Calculated properties

Crystal & Symmetry & System & Theory & Remark & Result \\
\hline
Hf$_3$Rh$_2$Zr & No. 123 & (110) slab, 6.9 Å thin film & BEEF-vdW & - & density of states within about 0.2 eV of the Fermi energy 0.903 states/eV per atom \\
Mo3RuCo2Si3 & P3m1 & (11-20) surface, 7.9 Å film & DFT (r2SCAN) & - & density of states within about 0.2 eV of the Fermi energy 0.535 states/eV per atom \\
Ag$_3$Al$_2$Au$_3$ & No. 189 & (10$\bar{1}$0) slab, 18.8 Å thin film & hybrid DFT (HSE06) & - & density of states within about 0.2 eV of the Fermi energy 0.252 states/eV per atom \\
AlPt & - & (110) film, ≈9 Å thick, Al → In substitution at the outermost Al sites & DFT (LDA) & - & density of states within about 0.2 eV of the Fermi energy 0.473 states/eV per atom \\
MgRhSi$_2$ & No. 63 & (010) slab, 4.5 Å thin film & DFT-PBEsol & - & density of states within about 0.2 eV of the Fermi energy 0.741 states/eV per atom \\
ScV$_2$ & No. 139 & (101) slab, 9.0 Å thin film & DFT (r2SCAN) & - & density of states within about 0.2 eV of the Fermi energy 1.046 states/eV per atom \\
D019 Ti3Sn & P63/mmc & (10-10) surface, 10.1 Å film & HSEsol & - & density of states within about 0.2 eV of the Fermi energy 0.954 states/eV per atom \\
ZrNiBi & F-43m & (110) surface, 6.6 Å film & hybrid DFT (HSE06) & - & density of states within about 0.2 eV of the Fermi energy 0.569 states/eV per atom \\
MgTiZn$_2$ & - & (110) film, ~9 Å thick & hybrid DFT (HSE06) & - & density of states within about 0.2 eV of the Fermi energy 0.409 states/eV per atom \\
Ge$_2$NbSi$_2$Ti & No. 5 & (100) slab, 8.5 Å thin film & DFT-PBEsol & - & density of states within about 0.2 eV of the Fermi energy 0.583 states/eV per atom \\
AuSbYb & No. 186 & (10$\bar{1}$0) slab, 4.0 Å thin film & SCAN+rVV10 & doubtful & density of states within about 0.2 eV of the Fermi energy 0.317 states/eV per atom \\
Ag2Al & C2/c & - & TM & - & density of states within about 0.2 eV of the Fermi energy 0.313 states/eV per atom \\
Ag$_3$Au$_2$La$_3$ & No. 189 & (10$\bar{1}$0) slab, 6.4 Å thin film & optPBE-vdW & doubtful & density of states within about 0.2 eV of the Fermi energy 0.821 states/eV per atom \\
Ru2Co & P-3m1 & (0001) surface, 6.3 Å film & MS-B86bl & - & density of states within about 0.2 eV of the Fermi energy 1.133 states/eV per atom; spin polarization around the Fermi energy -19.68 %; maximum local spin moment 1.073 μB \\
Rh$_2$Si & No. 62 & (100) slab, 10.7 Å thin film & r²SCAN+rVV10 & - & density of states within about 0.2 eV of the Fermi energy 0.739 states/eV per atom \\
Ti4C3Bi & R-3m & - & DFT (LDA) & - & density of states within about 0.2 eV of the Fermi energy 0.704 states/eV per atom \\
CeHg$_3$ & No. 194 & - & DFT (LDA) & - & density of states within about 0.2 eV of the Fermi energy 2.923 states/eV per atom; spin polarization around the Fermi energy 67.55 %; maximum local spin moment 0.682 μB \\
Pt2Cu & Cmcm & - & TM & - & density of states within about 0.2 eV of the Fermi energy 0.933 states/eV per atom \\
IrPtSi & No. 216 & (110) slab, 6.0 Å thin film & hybrid DFT (HSE06) & doubtful & density of states within about 0.2 eV of the Fermi energy 0.428 states/eV per atom \\
Hf6ZrTi2 & P6/mmm & (11-20) surface, 9.7 Å film & DFT-PBEsol & - & density of states within about 0.2 eV of the Fermi energy 1.372 states/eV per atom \\
RhTi$_2$ & No. 139 & (110) slab, 4.3 Å thin film & DFT (r2SCAN) & - & density of states within about 0.2 eV of the Fermi energy 1.337 states/eV per atom \\
Cu$_3$Pt & No. 139 & - & DFT (r2SCAN) & - & density of states within about 0.2 eV of the Fermi energy 0.266 states/eV per atom \\
BNZr$_2$ & No. 63 & (001) slab, 9.5 Å thin film & DFT (r2SCAN) & - & density of states within about 0.2 eV of the Fermi energy 0.416 states/eV per atom \\
YTi2Al4 & I4/mmm & - & r²SCAN+SOC & - & density of states within about 0.2 eV of the Fermi energy 0.895 states/eV per atom \\
Al$_2$Au$_6$Cu & No. 69 & - & r²SCAN+SOC & - & density of states within about 0.2 eV of the Fermi energy 0.272 states/eV per atom \\
BaPtAuBiSb & P21/m & - & HSE12s+SOC & - & density of states within about 0.2 eV of the Fermi energy 0.293 states/eV per atom \\
AlNZr$_2$ & No. 166 & (11$\bar{2}$0) slab, 4.8 Å thin film & r²SCAN+rVV10 & - & density of states within about 0.2 eV of the Fermi energy 0.457 states/eV per atom \\
Sr3Pd2Sn3 & C2/m & (010) surface, 4.7 Å film & HSE12s & doubtful & density of states within about 0.2 eV of the Fermi energy 0.358 states/eV per atom \\
Fe$_3$Ga & - & (10-10) film, ≈13 Å thick, Fe → Ni substitution at the outermost Fe sites & hybrid DFT (HSE06) & - & density of states within about 0.2 eV of the Fermi energy 0.324 states/eV per atom; spin polarization around the Fermi energy -18.68 %; maximum local spin moment 3.043 μB \\
Al$_2$Cu$_2$Ni & - & (0001) film, with a thickness of about 10 Å, orientation given in the ordered crystal's own axes & HSE12s & - & density of states within about 0.2 eV of the Fermi energy 0.379 states/eV per atom \\
Ge$_2$MgPdSr & No. 119 & - & HSE12s & - & density of states within about 0.2 eV of the Fermi energy 0.268 states/eV per atom \\
Hf2Nb2CN2 & Imm2 & (010) surface, 11.1 Å film & hybrid DFT (HSE06) & - & density of states within about 0.2 eV of the Fermi energy 0.269 states/eV per atom \\